ThCr2Si2-type BaRh₂As₂ (I4/mmm) (+2% uniaxial strain along [001]) was studied in WC, where its volume equals 21.1 Å³/atom.
ordered Hf₀.₅Ti₁.₅P (I4mm) was studied in optB88-vdW, where its volume equals 15.5 Å³/atom.